DFT results

Within DFT (LDA), the (1 1 0) facet of Al₂CoTa (#123) (film 6.0 angstroms in thickness) (remark: doubtful) is found to have a spin polarisation near the Fermi level of -4.83 %.

A neutral Pt monovacancy (VPt) (site 1 of 4) in ZnPt₈Sr₃ (#8) (36-atom host supercell) was studied in DFT-r2SCAN, where its density of states within about 0.4 eV of the Fermi level equals 0.453 states/eV per atom.

Co12NiPd3 (P-6m2) was studied in PET-OMat-S (machine-learned potential), where its elastic Debye temperature equals 434.3 K.

Within DFT-r2SCAN, Ti5RuFe4 (P4/mmm) is found to have a lattice constant a of 2.968 Å and a lattice constant c of 14.82 Å.